Computed values

AlN(10-10) with one NH₂ adsorbed at each top-layer Al site and one H at each top-layer N site, C atom (in C5H5Mg; bonded to H and 2 C; one of 2 alike) of the adsorbed product of the step N-H* + MgCp2 → N-Mg(C5H5)* + CpH, surface concentration Γ = 1.08 nm⁻² / r²SCAN ΔSCF on r²SCAN+rVV10 geometries (remark: not checked against measurements; the product may have lower forms) / ΔBE(C 1s) vs. C bonded to H, 2 C and Mg in MgCp2(g) -1.62 eV / initial-state part of the C 1s binding-energy shift relative to C bonded to H, 2 C and Mg in gas-phase MgCp2 -0.68 eV / ΔE_FS(C 1s) relative to C bonded to H, 2 C and Mg in gaseous Mg(C5H5)2 -0.94 eV
bare Rh(111), C atom (in C2H5; bonded to 2 H and C, and to Rh of the surface; one of 2 alike) of the adsorbed product of the step ZnEt* → Zn* + Et* (earlier: ZnEt2 dissociates at its bond to Et), coverage 1.01 per nm² / r²SCAN ΔSCF on r²SCAN+rVV10 geometries (remark: not checked against measurements; the product may have lower forms) / ΔBE (C 1s, adsorbate-free surface WF added) vs. C bonded to 3 H and C in DEZn gas -2.24 eV / initial-state part of the C 1s shift (relative to C bonded to 3 H and C in gaseous ZnEt2, after adding the adsorbate-free surface's work function) 1.29 eV / final-state (screening) part of the C 1s shift (relative to C bonded to 3 H and C in gaseous ZnEt2, after adding the adsorbate-free surface's work function) -3.53 eV
bare (001) surface of C54-TiSi₂, C atom (in CF; bonded to F, and to 2 Si and 2 Ti of the surface) of reacted CF2 (split into CF (on Si and Ti) and F (on Ti)), surface concentration Γ = 0.64 nm⁻² / r²SCAN ΔSCF on r²SCAN+rVV10 geometries (remark: not checked against measurements; the thin slab distorts; the surface is metastable, as it has a lower form; other products may be lower) / C 1s BE shift from C with 2 bonded F neighbors in CF₂ vapor (WF of the adsorbate-free surface added) -9.72 eV / C 1s binding-energy shift excluding final-state relaxation, with the pre-adsorption surface work function added (reference: C bonded to 2 F in gas-phase CF₂) -3.92 eV / final-state (FS) term of the C 1s CLS (ref. C bound to 2 F in CF₂ gas, adsorbate-free surface WF added) -5.80 eV
amorphous HfO₂ with a surface OH density of 6.7 nm⁻², C atom (bonded to 3 H and C) of intact adsorbed HNEtMe, surface concentration Γ = 0.84 nm⁻² / HSE06 ΔSCF on r²SCAN+rVV10 geometries (remark: not checked against measurements; one small patch, and a learned potential made the glass) / core-level C 1s binding-energy shift (relative to C bonded to 3 H and C in gaseous HNEtMe) -0.84 eV